Computed values

With r2SCAN molecular dynamics, we obtain for one impact of a neutral 25 eV Ne atom on rearranged form of amorphous Si3N4 with F and NH (incident along the normal, on a line that passes 1.77 Å from H 0.7 Å above the top and 1.30 Å from N at the top, slab at 0 K, depths below the host's highest atom, negative above it) (remark: one trajectory, not a mean; a learned potential made the glass) a nearest-neighbor distance of the projectile at t = 0.8 fs of 2.80 angstrom, a nearest-neighbor distance of the projectile at t = 5 fs of 2.33 angstrom, a nearest-neighbor distance of the projectile at t = 9.3 fs of 1.98 angstrom, a nearest-neighbor distance of the projectile at t = 13.7 fs of 1.65 angstrom, a nearest-neighbor distance of the projectile at t = 18.6 fs of 1.73 angstrom and a nearest-neighbor distance of the projectile at t = 23.5 fs of 1.47 angstrom.

Calculations on one impact of a neutral 50 eV Ar atom on dimerized Si(100) (2×1) with a single F chemisorbed on every dimer atom (incident along the normal, aimed at a point 0.1 Å from the middle of the widest gap between the top atoms, on a line that passes 1.89 Å from Si 1.2 Å below the top and 0.15 Å from Si 2.5 Å below the top, slab at 0 K, depths below the host's highest atom, negative above it) with r2SCAN molecular dynamics (remark: one trajectory, not a mean) yield a nearest-neighbor distance of the projectile at t = 0.8 fs of 3.28 angstrom, a nearest-neighbor distance of the projectile at t = 5 fs of 2.96 angstrom, a nearest-neighbor distance of the projectile at t = 9.2 fs of 2.76 angstrom, a nearest-neighbor distance of the projectile at t = 13.4 fs of 2.70 angstrom, a nearest-neighbor distance of the projectile at t = 17.6 fs of 2.75 angstrom and a nearest-neighbor distance of the projectile at t = 21.8 fs of 2.33 angstrom.

Calculations on one impact of a neutral 50 eV Ar atom on a-SiO2 with an areal Si-CH3 density of 4.1 per nm² (incident along the normal, on a line that passes 0.98 Å from H 1.2 Å above the top and 1.54 Å from H 1.4 Å above the top, slab at 0 K, depths below the host's highest atom, negative above it) with r2SCAN molecular dynamics (remark: one trajectory, not a mean; a learned potential made the glass) yield a nearest-neighbor distance of the projectile at t = 0.8 fs of 2.96 angstrom, a nearest-neighbor distance of the projectile at t = 5 fs of 2.36 angstrom, a nearest-neighbor distance of the projectile at t = 9.2 fs of 1.85 angstrom, a nearest-neighbor distance of the projectile at t = 13.6 fs of 1.66 angstrom, a nearest-neighbor distance of the projectile at t = 18 fs of 1.92 angstrom and a nearest-neighbor distance of the projectile at t = 22.8 fs of 1.86 angstrom.

Calculations on one impact of a neutral 25 eV H atom on reconstructed amorphous Al2O3 with F (incident along the normal, on a line that passes 1.32 Å from F 0.7 Å above the top and 1.45 Å from Al 0.5 Å below the top, slab at 0 K, depths below the host's highest atom, negative above it) with r2SCAN molecular dynamics (remark: one trajectory, not a mean; a learned potential made the glass) yield a nearest-neighbor distance of the projectile at t = 0.1 fs of 2.85 angstrom, a nearest-neighbor distance of the projectile at t = 1 fs of 2.31 angstrom, a nearest-neighbor distance of the projectile at t = 2 fs of 1.83 angstrom, a nearest-neighbor distance of the projectile at t = 2.9 fs of 1.47 angstrom, a nearest-neighbor distance of the projectile at t = 3.8 fs of 1.35 angstrom and a nearest-neighbor distance of the projectile at t = 4.7 fs of 1.48 angstrom.

With r2SCAN molecular dynamics, we obtain for one impact of a neutral 35 eV Ar atom on free monolayer of h-BN (incident along the normal, aimed at a point 0.1 Å from the highest B atom, on a line that passes 0.10 Å from B at the top and 1.38 Å from N at the top, slab at 0 K, depths below the host's highest atom, negative above it) (remark: one trajectory, not a mean) a nearest-neighbor distance of the projectile at t = 1 fs of 3.47 angstrom, a nearest-neighbor distance of the projectile at t = 6 fs of 2.82 angstrom, a nearest-neighbor distance of the projectile at t = 11 fs of 2.18 angstrom, a nearest-neighbor distance of the projectile at t = 16.3 fs of 1.57 angstrom, a nearest-neighbor distance of the projectile at t = 21.1 fs of 1.31 angstrom and a nearest-neighbor distance of the projectile at t = 24.5 fs of 1.52 angstrom.

Calculations on one impact of a neutral 50 eV Ar atom on Mo(110)-(2×1)-O, 0.5 ML O in threefold hollow sites (incident at 75° from the normal, on a line that passes 1.74 Å from O 1.1 Å above the top and 1.92 Å from O 1.1 Å above the top, slab at 0 K, depths below the host's highest atom, negative above it) with r2SCAN molecular dynamics (remark: one trajectory, not a mean) yield a nearest-neighbor distance of the projectile at t = 0.8 fs of 3.36 angstrom, a nearest-neighbor distance of the projectile at t = 5 fs of 2.98 angstrom, a nearest-neighbor distance of the projectile at t = 9.2 fs of 2.71 angstrom, a nearest-neighbor distance of the projectile at t = 13.4 fs of 2.58 angstrom, a nearest-neighbor distance of the projectile at t = 17.6 fs of 2.62 angstrom and a nearest-neighbor distance of the projectile at t = 21.8 fs of 2.82 angstrom.

Calculations on one impact of a neutral 15 eV Ar atom on single layer of WS2 (incident along the normal, aimed at a point 0.1 Å from the middle of the widest gap between the top atoms, on a line that passes 1.73 Å from S at the top and 1.87 Å from S at the top, slab at 0 K, depths below the host's highest atom, negative above it) with r2SCAN molecular dynamics (remark: one trajectory, not a mean) yield a nearest-neighbor distance of the projectile at t = 72.1 fs of 2.36 angstrom, a nearest-neighbor distance of the projectile at t = 86 fs of 2.61 angstrom, a nearest-neighbor distance of the projectile at t = 96.9 fs of 3.09 angstrom and a nearest-neighbor distance of the projectile at t = 107.2 fs of 3.69 angstrom.

Calculations on one impact of a neutral 25 eV Xe atom on Si0.5Ge0.5(100)-(2×1), with one Cl on each dimer atom (incident along the normal, on a line that passes 0.53 Å from Cl 2.0 Å above the top and 1.22 Å from Ge at the top, slab at 0 K, depths below the host's highest atom, negative above it) with r2SCAN molecular dynamics (remark: one trajectory, not a mean) yield a nearest-neighbor distance of the projectile at t = 97.4 fs of 2.85 angstrom, a nearest-neighbor distance of the projectile at t = 255.9 fs of 2.83 angstrom, a nearest-neighbor distance of the projectile at t = 423.9 fs of 2.94 angstrom, a nearest-neighbor distance of the projectile at t = 546.9 fs of 3.41 angstrom and a nearest-neighbor distance of the projectile at t = 693.9 fs of 4.22 angstrom.

With r2SCAN molecular dynamics, we obtain for one impact of a neutral 15 eV Ar atom on chlorinated monoclinic HfO2(-111) (2.3 terminal Cl nm⁻², 6.9 bridging Cl nm⁻²) (incident along the normal, aimed at a point 0.1 Å from the highest Hf atom, on a line that passes 0.10 Å from Hf at the top and 1.27 Å from O 1.5 Å below the top, slab at 0 K, depths below the host's highest atom, negative above it) (remark: one trajectory, not a mean) a nearest-neighbor distance of the projectile at t = 1.3 fs of 3.72 angstrom, a nearest-neighbor distance of the projectile at t = 8.9 fs of 3.20 angstrom, a nearest-neighbor distance of the projectile at t = 16.6 fs of 2.74 angstrom, a nearest-neighbor distance of the projectile at t = 24.3 fs of 2.40 angstrom, a nearest-neighbor distance of the projectile at t = 34.3 fs of 2.19 angstrom and a nearest-neighbor distance of the projectile at t = 44.2 fs of 1.84 angstrom.

Calculations on one impact of a neutral 25 eV Xe atom on pristine tungsten (110) surface (incident along the normal, aimed at a point 0.1 Å from the highest W atom, on a line that passes 0.10 Å from W at the top and 1.48 Å from W 2.1 Å below the top, slab at 0 K, depths below the host's highest atom, negative above it) with r2SCAN molecular dynamics (remark: one trajectory, not a mean) yield a nearest-neighbor distance of the projectile at t = 76.6 fs of 2.78 angstrom, a nearest-neighbor distance of the projectile at t = 111.5 fs of 3.56 angstrom, a nearest-neighbor distance of the projectile at t = 147.4 fs of 4.05 angstrom and a nearest-neighbor distance of the projectile at t = 183.4 fs of 4.62 angstrom.

With r2SCAN molecular dynamics, we obtain for one impact of a neutral 25 eV Cl atom on bare Cu(111) (incident along the normal, aimed at a point 0.1 Å from the highest Cu atom, on a line that passes 0.10 Å from Cu at the top and 1.36 Å from Cu 2.1 Å below the top, slab at 0 K, depths below the host's highest atom, negative above it) (remark: one trajectory, not a mean) a nearest-neighbor distance of the projectile at t = 0.7 fs of 3.26 angstrom, a nearest-neighbor distance of the projectile at t = 5.9 fs of 2.63 angstrom, a nearest-neighbor distance of the projectile at t = 11 fs of 2.00 angstrom, a nearest-neighbor distance of the projectile at t = 16.5 fs of 1.40 angstrom, a nearest-neighbor distance of the projectile at t = 18.7 fs of 1.31 angstrom and a nearest-neighbor distance of the projectile at t = 32.6 fs of 2.73 angstrom.